Simulation summary

S4SnTi (space group C2/m) by r²SCAN+rVV10 -> 3d orbital population per Ti atom (occupied states) 2.5, mean energy of the filled titanium 3d states measured from the Fermi level -2.87 eV, 5s orbital population per Sn atom (occupied states) 1.1, mean energy of the filled tin 5s states measured from the Fermi level -8.37 eV, 5p orbital population per Sn atom (occupied states) 2.0, 3p orbital population per S atom (occupied states) 4.6
AlCuV2 (space group P4/mmm) by DFT-r2SCAN -> 3d orbital population per V atom (occupied states) 4.0, mean energy of the filled vanadium 3d states measured from the Fermi level -1.51 eV, 3d orbital population per Cu atom (occupied states) 9.7, mean energy of the filled copper 3d states measured from the Fermi level -3.46 eV, 3p orbital population per Al atom (occupied states) 2.6, mean energy of the filled aluminum 3p states measured from the Fermi level -3.12 eV
Ta4Nb2Mo (space group P-1) by DFT-r2SCAN -> 5d orbital population per Ta atom (occupied states) 4.0, mean energy of the filled tantalum 5d states measured from the Fermi level -1.81 eV, 4d orbital population per Nb atom (occupied states) 4.3, mean energy of the filled niobium 4d states measured from the Fermi level -1.75 eV, 4d orbital population per Mo atom (occupied states) 5.3, mean energy of the filled molybdenum 4d states measured from the Fermi level -1.99 eV
GaInMnS4 (space group R3m) by r²SCAN+rVV10 -> 3d orbital population per Mn atom (occupied states) 5.3, mean energy of the filled manganese 3d states measured from the Fermi level -2.72 eV, 5s orbital population per In atom (occupied states) 0.9, mean energy of the filled indium 5s states measured from the Fermi level -7.99 eV, 5p orbital population per In atom (occupied states) 1.5, 4s orbital population per Ga atom (occupied states) 1.0
F6Hg2Nb (space group P-31m) by r²SCAN+rVV10 -> 5d orbital population per Hg atom (occupied states) 10, mean energy of the filled mercury 5d states measured from the Fermi level -5.87 eV, 4d orbital population per Nb atom (occupied states) 2.2, mean energy of the filled niobium 4d states measured from the Fermi level -5.97 eV, 2p orbital population per F atom (occupied states) 5.5, mean energy of the filled fluorine 2p states measured from the Fermi level -4.44 eV
MnGaF5 (space group Immm) by r²SCAN+U -> 2p orbital population per F atom (occupied states) 5.6, normalized first moment of the occupied F 2p projected density of states about the VBM -4.10 eV
AgSb5 (space group Cmmm) by r²SCAN+rVV10 -> 4d orbital population per Ag atom (occupied states) 9.8, mean energy of the filled silver 4d states measured from the Fermi level -4.62 eV, 5s orbital population per Sb atom (occupied states) 1.8, mean energy of the filled antimony 5s states measured from the Fermi level -9.21 eV, 5p orbital population per Sb atom (occupied states) 3.3, mean energy of the filled antimony 5p states measured from the Fermi level -3.22 eV
Co7La3Pd2 (space group R-3m) by DFT-r2SCAN -> 4d orbital population per Pd atom (occupied states) 9.3, mean energy of the filled palladium 4d states measured from the Fermi level -3.33 eV
Cs2H6InK (space group Fm-3m) by DFT-r2SCAN -> 5p orbital population per In atom (occupied states) 2.0, normalized first moment of the occupied In 5p projected density of states about the VBM -2.27 eV, 1s orbital population per H atom (occupied states) 1.4, normalized first moment of the occupied H 1s projected density of states about the VBM -1.54 eV
CrMo6W (space group P4/mmm) by DFT-r2SCAN -> 5d orbital population per W atom (occupied states) 4.8, mean energy of the filled tungsten 5d states measured from the Fermi level -3.07 eV, 4d orbital population per Mo atom (occupied states) 5.2, mean energy of the filled molybdenum 4d states measured from the Fermi level -2.96 eV, 3d orbital population per Cr atom (occupied states) 5.0, mean energy of the filled chromium 3d states measured from the Fermi level -2.24 eV
C6H6NBr (space group P21/m) by r²SCAN+rVV10 -> 2p orbital population per C atom (occupied states) 2.8, normalized first moment of the occupied C 2p projected density of states about the VBM -4.51 eV, 1s orbital population per H atom (occupied states) 0.7, normalized first moment of the occupied H 1s projected density of states about the VBM -5.26 eV, 2p orbital population per N atom (occupied states) 3.6, normalized first moment of the occupied N 2p projected density of states about the VBM -3.50 eV
As2HgO6 (space group P-31m) by DFT-r2SCAN -> 5d orbital population per Hg atom (occupied states) 9.9, normalized first moment of the occupied Hg 5d projected density of states about the VBM -4.27 eV, 4s orbital population per As atom (occupied states) 0.7, normalized first moment of the occupied As 4s projected density of states about the VBM -9.85 eV, 4p orbital population per As atom (occupied states) 1.2, normalized first moment of the occupied As 4p projected density of states about the VBM -5.65 eV